compound & space group & case & measured & theory & remark & result \\
\hline
CsCl-type LaHg & Pm$\bar{3}$m, cubic & - & - & PBE+rVV10L & - & electronic density of states near the Fermi level (within about 0.2 eV) 1.416 states/eV per atom; mean carrier speed at the Fermi energy 3.299 10⁵ m/s \\
trigonal HfZrNbS$_6$ & P3m1, trigonal & +2.4% biaxial strain parallel to (0001) & - & LDA & - & electronic density of states near the Fermi level (within about 0.2 eV) 0.326 states/eV per atom \\
orthorhombic HfSnSe$_4$ & Cmmm, orthorhombic & - & - & LDA & - & electronic density of states near the Fermi level (within about 0.2 eV) 0.239 states/eV per atom \\
orthorhombic FeNiB$_2$ & Amm2, orthorhombic & - & - & PBE & - & electronic density of states near the Fermi level (within about 0.2 eV) 0.389 states/eV per atom; mean carrier speed at the Fermi energy 3.426 10⁵ m/s; spin polarization around the Fermi energy 9.53 %; largest atomic spin magnetic moment 1.192 μ_B \\
hexagonal HfRhGe & P$\bar{6}$2m, hexagonal & at a pressure of 6 GPa & - & SCAN & - & electronic density of states near the Fermi level (within about 0.2 eV) 0.565 states/eV per atom \\
tetragonal Fe$_2$CoNi & P4/mmm, tetragonal & - & - & PBEsol & - & electronic density of states near the Fermi level (within about 0.2 eV) 1.191 states/eV per atom; mean carrier speed at the Fermi energy 2.430 10⁵ m/s; spin polarization around the Fermi energy -75.61 %; largest atomic spin magnetic moment 2.667 μ_B \\
L10 FeNi & P4/mmm & -1% uniaxial strain along [110] & unstrained Fe0.5Ni0.5 (alloy, Fm-3m): ordered moment 2.54 μB (single crystal, for Fe, 300 K, disordered, neutron scattering) & LDA & - & electronic density of states near the Fermi level (within about 0.2 eV) 0.792 states/eV per atom; mean carrier speed at the Fermi energy 3.647 10⁵ m/s; spin polarization around the Fermi energy -4.49 %; largest atomic spin magnetic moment 2.294 μ_B; strain energy per atom 0.525 meV per atom; σ$_{uniaxial}$ (tensile > 0) -1.556 GPa \\
monoclinic Co$_4$HfZrSi$_4$ & C2/m, monoclinic & +1.5% biaxial strain parallel to (100) & - & PBE & - & electronic density of states near the Fermi level (within about 0.2 eV) 0.618 states/eV per atom; strain energy per atom 6.275 meV per atom; direction-averaged in-plane stress σ$_{ip}$ (positive for tension) 4.546 GPa \\
rhombohedral ordered Sn$_{0.25}$Si$_{0.25}$Ge$_{0.5}$ & R3m, rhombohedral & -1% biaxial strain parallel to (0001) & - & PBEsol & - & electronic density of states near the Fermi level (within about 0.2 eV) 0.079 states/eV per atom; strain energy per atom 2.471 meV per atom; direction-averaged in-plane stress σ$_{ip}$ (positive for tension) -1.472 GPa \\
trigonal MnTaP$_2$ & P$\bar{3}$m1, trigonal & - & - & r²SCAN & - & electronic density of states near the Fermi level (within about 0.2 eV) 0.497 states/eV per atom; mean carrier speed at the Fermi energy 4.230 10⁵ m/s; spin polarization around the Fermi energy -25.60 %; largest atomic spin magnetic moment 2.733 μ_B \\
hexagonal HfCoGa & P$\bar{6}$2m, hexagonal & -3% biaxial strain parallel to (10$\bar{1}$0) & - & optB88-vdW & - & electronic density of states near the Fermi level (within about 0.2 eV) 0.707 states/eV per atom; strain energy per atom 24.21 meV per atom; direction-averaged in-plane stress σ$_{ip}$ (positive for tension) -8.937 GPa \\
monoclinic InVTe$_4$ & P2/m, monoclinic & - & - & r²SCAN & - & electronic density of states near the Fermi level (within about 0.2 eV) 0.650 states/eV per atom; spin polarization around the Fermi energy 14.83 %; largest atomic spin magnetic moment 1.551 μ_B \\
orthorhombic ZrWSi$_2$ & Pmmm, orthorhombic & - & - & PBE & - & electronic density of states near the Fermi level (within about 0.2 eV) 0.555 states/eV per atom; mean carrier speed at the Fermi energy 5.475 10⁵ m/s \\
trigonal HgCuSTe & P3m1, trigonal & - & - & LDA & - & electronic density of states near the Fermi level (within about 0.2 eV) 0.417 states/eV per atom; mean carrier speed at the Fermi energy 4.855 10⁵ m/s \\
cubic BiSb & Fm$\bar{3}$m, cubic & - & - & PBEsol & doubtful & electronic density of states near the Fermi level (within about 0.2 eV) 0.167 states/eV per atom \\
monoclinic NiAl$_7$ & C2/m, monoclinic & -0.75% biaxial strain parallel to (001) & - & PBEsol & doubtful: the k-mesh, or the interpolation on it, may be too coarse & electronic density of states near the Fermi level (within about 0.2 eV) 0.403 states/eV per atom \\